1. elementary step *Ru(tmm)(CO) → *Ru(CO) + *tmm over Ru(10-11), tmm: trimethylenemethane: harmonic transition-state theory on RPBE//rev-vdW-DF2 (remark: no saddle was found on the path) log10 of the forward rate constant in s⁻¹ at 200 °C 5.8, log10 of the forward rate constant in s⁻¹ at 300 °C 7.3, log10 of the forward rate constant in s⁻¹ at 400 °C 8.3, 300 °C reverse rate constant per site at unit coverages, log10(k/s⁻¹) 7.2